r2SCAN predicts that an O atom (bonded to 1 Ga and 3 Zn at 1.85 to 2.27 Å) in amorphous InGaZnO4 (cooled at 3 K/ps) (defect-free, quenched sample 7) (remark: such values missed their lab check; a learned potential made the glass) has a quadrupole coupling C_Q of ¹⁷O of 1.93 MHz and a field-gradient asymmetry η of 0.72.